Simulation summary

According to DFT-r2SCAN, rhombohedral CdSbTeTl (R3m) (remark: without LO-TO splitting) has a top optical phonon of 148 cm-1.

At the DFT-PBEsol level, RuRh3 (Cmmm) (remark: without LO-TO splitting) shows a top optical phonon of 241 cm-1.

At the DFT-PBEsol level, cubic Br3ClCs4 (Pm-3m) (remark: without LO-TO splitting) shows a top optical phonon of 81 cm-1.

According to DFT-HSE06, Fe2BiSbO8 (Immm) (remark: without LO-TO splitting) has a top optical phonon of 743 cm-1.